Computed values

| Crystal | System | Functional | Remark | ¹⁷O quadrupole coupling C_Q (eQV_zz/h) [MHz] |
|---|---|---|---|---|
| amorphous In-Zn oxide (In:Zn = 5:1) | O atom (bonded to 3 In and 1 Zn; 2.79 Å from the defect) at an O vacancy holding two H (charge 0; as two H on metals; the missing O was bonded to 3 In; nearest metals In at 2.0 Å, In at 2.1 Å, In at 2.2 Å, In at 3.3 Å and Zn at 3.3 Å) | HSE06 on r2SCAN geometries | such values missed their lab check; a learned potential made the glass | 3.02 |